Simulation summary

## cubic perovskite strontium metasilicate, substitutional Pt on the Si site, 1-in-8 replacement
r2SCAN results
cell parameter a: 3.699 Å
average distance from the dopant site to its 6 nearest neighbors: 1.977 Å
ΔV_atom/V_atom: 3.449 %

## monoclinic Pb3SnS4 [C2/m]
r2SCAN results
computed band gap: 0.34 eV